* Y3Pt2Ga9 (Immm), +1% biaxial strain in the (100) plane: PBEsol density of states within about 0.4 eV of the Fermi energy 0.337 states/eV per atom
* IrCS4 (P21/c): PBE density of states within about 0.4 eV of the Fermi energy 0.134 states/eV per atom